Computed values

YB4 [P4/mbm], (101) surface, 5.2 Å film; optB88-vdW; electronic DOS in a window of about ±0.2 eV centered on the Fermi energy 0.296 states/eV per atom
V2Rh3 [Immm]; DFT-r2SCAN; V/N 13.5 Å^3/atom
Ba2Pt3AgSn4 [P-4m2], neutral Sn-on-Pt antisite (5-fold site), supercell size: 30 atoms; DFT-r2SCAN; avg. 1NN radial relaxation around the defect (+ outward, − inward) 0.190 angstrom; largest displacement magnitude among host-lattice atoms 0.472 angstrom
Al7P4As3 [R3]; DFT-r2SCAN; reciprocal of the direction-averaged inverse hole effective mass 0.329 m_0; VRH shear modulus G 49.15 GPa; E_VRH 123.5 GPa; C11 159.5 GPa; C12 52.28 GPa; C13 42.18 GPa
Mg3Cd2HgS6 [Cm], neutral Mg vacancy (site 1 of 3), supercell size: 36 atoms; DFT-r2SCAN; total spin moment ms of the cell 1.974 μB; largest single-site spin moment (m_max) 0.267 μB
ordered GeS0.2Se0.6Te0.2(11-20) surface [R3m], film thickness 7.9 Å; BLYP; E_vac − E_VBM 4.62 eV
Ti3Cu2Al4(001) surface [C2/m], film thickness 6.8 Å; DFT (LDA); workfunction 4.44 eV
CaHf4S8 [R-3m], neutral Hf vacancy (site 2 of 2), 26-atom cell; DFT-PBEsol; electronic DOS in a window of about ±0.4 eV centered on the Fermi energy 0.346 states/eV per atom
AcOH(110) surface [F-43m], film thickness 8.3 Å; MACE-MPA-0 (machine-learned potential); surface energy per unit area 0.57 J/m2
KNa2Sb(110) surface [Fm-3m], film thickness 8.2 Å; DFT-PBEsol; E_vac − E_VBM 3.35 eV
InSbSe3, substitutional Ti impurity at the In site in a sheet, 1-in-4 replacement; HISS (remark: doubtful); E_vac − E_VBM 5.91 eV
VSnO4 [Cmmm]; DFT-HSE06; a 6.456 angstrom; lattice parameter b 6.506 angstrom; length of lattice vector c 3.089 angstrom; ρ 5.981 g/cm³; avg. NN distance rNN 1.936 angstrom; mean V–neighbor distance (6 nearest neighbors) 1.935 angstrom